## cadmoselite (CdSe), applied [1$\bar{1}$00]–[0001] shear of +3.38%
r2SCAN results
mean distance to the nearest neighbour: 2.653 Å
shortest distance from Se to its first shell of neighbours: 2.653 Å
longest distance from Se to its first shell of neighbours: 2.661 Å

## orthorhombic SnNi$_4$Y$_2$Si$_3$ (space group Amm2)
r2SCAN results
formation energy: -0.76 eV per atom

## tetragonal K$_2$AsF$_5$ (space group I4mm)
PBEsol results
formation energy: -2.48 eV per atom

## ZrSnPtS6 (space group P3m1)
mBEEF results
computed smallest direct gap: 1.577 eV

## SnSbAs2 (space group Cm)
LDA results
volume: 24.1 Å³ per atom

## orthorhombic CuPt$_2$Co (space group Pmmm)
PBEsol results
lowest optical phonon at the zone centre (negative if imaginary): 87.51 cm⁻¹

## Y2Mn3RuSi4 (space group C222)
MACE-MPA-0 (machine-learned potential) results
volume: 16.2 Å³ per atom

## trigonal Al$_3$InN$_2$As$_2$ (space group P3m1)
PBEsol results
elastic Debye temperature: 353.9 K